SrAl3Ge2 in P-6m2; r²SCAN; energy of formation: -0.2 eV per atom